We ran SevenNet-l3i5 (machine-learned potential) on the (110) surface of SrMgScCd (P4mm) (10.4 Å film) and found that its surface energy γ is 0.41 J/m2.
We ran RPBE on a neutral H interstitial in rutile IrO$_2$ (in the oxygen-rich limit, using a cell of 24 atoms) (remark: doubtful: it includes the strain energy of another functional's geometry) and found that its energy of formation is 0.51 eV.
When the Al$_2$PAs (11$\bar{2}$0) surface (No. 156) (4.0-Å-thick slab) is calculated with DFT (LDA), the VBM depth below vacuum is 5.92 eV.
We ran r2SCAN+rVV10 on BaSr3Si8 (R32) and found that its formation energy per atom is -0.45 eV/atom.